Crystal, Space group, Theory, Result
Ru4Mn2Y3, P-1, r2SCAN, states at the Fermi level 0.69 per eV per atom
Co2LaGeN, Cmcm, r2SCAN, nearest neighbours (Co–N) 1.83 Å; nearest neighbours (Co–Ge) 2.45 Å; nearest neighbours (La–N) 2.65 Å
lithium metahafnate, C2/c, r2SCAN, elastic constant (C11) 155 GPa; elastic constant (C12) 62.3 GPa; elastic constant (C13) 52.8 GPa; elastic constant (C22) 278 GPa; elastic constant (C23) 90.4 GPa; elastic constant (C33) 331 GPa
YTi2Rh4Al, R-3m, r2SCAN, mean Bader basin volume (Y) 14.3 Å³; mean Bader basin volume (Ti) 10.1 Å³; mean Bader basin volume (Rh) 22.1 Å³; mean Bader basin volume (Al) 5.7 Å³